* Au4SiGeO6 (P1): evGW0@PBEsol onset of strong absorption (10 per μm) 3.931 eV, reflectance at 589 nm 15.34 %, refractive index at 589 nm 2.288, extinction coefficient at 589 nm 0.000, refractive index at 193 nm 2.026, extinction coefficient at 193 nm 1.127